Calculated properties

A (11-20) slab of LuFrSe2 (R-3m) (d_slab = 8.2 Å) was studied in r2SCAN+rVV10, where its ionization potential (IP) equals 4.38 eV.
A (11-20) slab of ZnNiPdSr (R3m) (d_slab = 6.4 Å) was studied in DFT (LDA) (remark: doubtful: it includes the strain energy of another functional's geometry), where its surface energy σ equals 1.48 J/m^2.
A (0001) slab of IrSr3N3 (P63/m) (d_slab = 13.1 Å) was studied in PET-MAD-S 1.6 (machine-learned potential), where its surface energy σ equals 0.72 J/m^2.
Ti4Si5Ge3 (Cm) was studied in DFT-PBEsol, where its mean atomic volume equals 14.6 Å³/atom.
A (100) slab of FeLaBaO4 (I4mm) (d_slab = 9.4 Å) was studied in DFT (r2SCAN), where its density of states N(E) averaged over approximately E_F ± 0.2 eV equals 0.127 states/eV per atom, its spin polarisation near the Fermi level equals -40.36 % and its largest on-site spin moment equals 3.883 μ_B.
An atomically thin sheet of Ta3CSe3 was studied in BEEF-vdW, where its calculated occupied-unoccupied gap equals 0.000 eV.
Neutral interstitial magnesium (Mg_i) in Ga4Au3La2Mg (P-4m2) (simulation box of 30 atoms) was studied in DFT (r2SCAN), where its density of states N(E) averaged over approximately E_F ± 0.4 eV equals 0.398 states/eV per atom.
A neutral Ni vacancy (site 1 of 2) in CoNi3Si8 (Fmmm) (24-atom cell) was studied in DFT-PBEsol, where its density of states N(E) averaged over approximately E_F ± 0.4 eV equals 0.272 states/eV per atom.
Germanium on the silicon site (GeSi) (5-fold site) in Mg5Si3 (Fmmm) (1 in every 12 substituted) was studied in DFT (r2SCAN), where its density of states N(E) averaged over approximately E_F ± 0.4 eV equals 0.297 states/eV per atom.
A neutral N vacancy in Ti6N (P-31m) (28-atom cell) was studied in SG4, where its density of states N(E) averaged over approximately E_F ± 0.4 eV equals 1.038 states/eV per atom.
Lead on the gallium site (PbGa) (next to 2 Ga, 3 Hf and 4 Zr) in Ga2ZrHf (Cc) (1 in every 16 substituted) was studied in DFT (r2SCAN), where its density of states N(E) averaged over approximately E_F ± 0.4 eV equals 0.510 states/eV per atom.
Within mBEEF, a neutral N vacancy (site 1 of 2) in Al5N4As (Cm) (30-atom cell, from the pure elements) (remark: doubtful: it includes the strain energy of another functional's geometry) is found to have a defect formation energy of 4.39 eV.
Within rev-vdW-DF2, the (100) surface of CaPt2GaSi (P4/nmm) (6.2 Å film) is found to have a density of states N(E) averaged over approximately E_F ± 0.2 eV of 0.420 states/eV per atom.
A neutral Te-on-Se antisite (site 5 of 5) in Cd8S2Se5Te (Cm) (32-atom cell, from the pure elements) was studied in DFT (r2SCAN), where its defect formation energy equals 0.54 eV.
Within BEEF-vdW, a (0001) slab of Zn2PdMg4 (R-3m) (d_slab = 7.2 Å) (remark: doubtful) is found to have a density of states N(E) averaged over approximately E_F ± 0.2 eV of 0.380 states/eV per atom.
A neutral scandium antisite on the indium site (ScIn) (site 3 of 3) in GaIn6ScN8 (C2/m) (32-atom host supercell, chemical potentials taken from the elemental phases) was studied in mBEEF (remark: doubtful: it includes the strain energy of another functional's geometry), where its defect formation energy equals -4.53 eV.